DFT results

| Crystal | Symmetry | Theory | Span between the two doping limits [eV] |
|---|---|---|---|
| ordered Na2Se0.5S0.5 | P4/mmm | derived from HSE06, and from the study of doping limits (r2SCAN+rVV10, against HSE06's band edges) | 3.37 |
| marcasite-type OsP2 | Pnnm | derived from HSE06, and from the study of doping limits (r2SCAN+rVV10, against HSE06's band edges) | 3.14 |
| orthorhombic Cu2CdGeS4 | - | derived from HSE06, and from the study of doping limits (r2SCAN, against HSE06's band edges) | 0.90 |
| Ca6Sn2NF | Fm-3m | derived from HSE06, and from the study of doping limits (r2SCAN, against HSE06's band edges) | 1.52 |
| Ba2YInTe5 | Cmc2_1 | derived from HSE06, and from the study of doping limits (r2SCAN+rVV10, against HSE06's band edges) | 1.79 |
| stannite CuZn2GaS4 | - | derived from HSE06, and from the study of doping limits (r2SCAN, against HSE06's band edges) | 1.43 |
| SrMg2N2 | P-3m1 | derived from HSE06, and from the study of doping limits (r2SCAN, against HSE06's band edges) | 2.26 |
| Ba2Ag2Te3 | C2/m | derived from HSE06, and from the study of doping limits (r2SCAN, against HSE06's band edges) | 0.87 |
| LaNdTe3 | Pnma | derived from HSE06, and from the study of doping limits (r2SCAN+rVV10, against HSE06's band edges) | 2.10 |
| CdZn2O3 | Cmc2_1 | derived from HSE06, and from the study of doping limits (r2SCAN, against HSE06's band edges) | 3.32 |
| Zn2BeO3 | Cmc2_1 | derived from HSE06, and from the study of doping limits (r2SCAN, against HSE06's band edges) | 4.10 |
| Mg2ZnSeS2 | Cmc2_1 | derived from HSE06, and from the study of doping limits (r2SCAN+rVV10, against HSE06's band edges) | 3.54 |
| CuGaTeS | I2_12_12_1 | derived from HSE06, and from the study of doping limits (r2SCAN, against HSE06's band edges) | 1.02 |
| ordered ZnTe0.5S0.5 | Cm | derived from HSE06, and from the study of doping limits (r2SCAN+rVV10, against HSE06's band edges) | 2.55 |
| Ca2Ta2O7 | Fd-3m | derived from HSE06, and from the study of doping limits (r2SCAN, against HSE06's band edges) | 2.80 |
| CuCd2AlS4 | I-42m | derived from HSE06, and from the study of doping limits (r2SCAN, against HSE06's band edges) | 1.25 |
| sulvanite-type Cu3TaTe4 | - | derived from HSE06, and from the study of doping limits (r2SCAN, against HSE06's band edges) | 1.93 |
| LuCuS2 | P3m1 | derived from HSE06, and from the study of doping limits (r2SCAN, against HSE06's band edges) | 1.09 |
| AgZnGaTe3 | C222 | derived from HSE06, and from the study of doping limits (r2SCAN+rVV10, against HSE06's band edges) | 0.55 |
| ordered Cd0.5Zn0.5Te | I-42d | derived from HSE06, and from the study of doping limits (r2SCAN, against HSE06's band edges) | 2.27 |
| příbramite (CuSbSe2) | Pnma | derived from HSE06, and from the study of doping limits (r2SCAN+rVV10, against HSE06's band edges) | 1.04 |
| CuGePS | R3m | derived from HSE06, and from the study of doping limits (r2SCAN+rVV10, against HSE06's band edges) | 1.60 |
| GaAlAsP | R3m | derived from HSE06, and from the study of doping limits (r2SCAN, against HSE06's band edges) | 2.69 |
| Ba2SrTeO6 | R-3 | derived from HSE06, and from the study of doping limits (r2SCAN, against HSE06's band edges) | 2.83 |
| CuAlO2 | I-42d | derived from HSE06, and from the study of doping limits (r2SCAN, against HSE06's band edges) | 0.51 |
| MgZn2Se3 | Cc | derived from HSE06, and from the study of doping limits (r2SCAN+rVV10, against HSE06's band edges) | 3.02 |
| LaTiO2N | I2_12_12_1 | derived from HSE06, and from the study of doping limits (r2SCAN, against HSE06's band edges) | 0.04 |
| SrCaSi | Pnma | derived from HSE06, and from the study of doping limits (r2SCAN, against HSE06's band edges) | 1.82 |
| InSiTe3 | R-3 | derived from HSE06, and from the study of doping limits (r2SCAN+rVV10, against HSE06's band edges) | 1.45 |
| Li4GeO4 | Cmcm | derived from HSE06, and from the study of doping limits (r2SCAN, against HSE06's band edges) | 3.77 |
| CdSnSbP | Cc | derived from HSE06, and from the study of doping limits (r2SCAN, against HSE06's band edges) | 1.04 |
| TbSbTe3 | R3m | derived from HSE06, and from the study of doping limits (r2SCAN+rVV10, against HSE06's band edges) | 0.70 |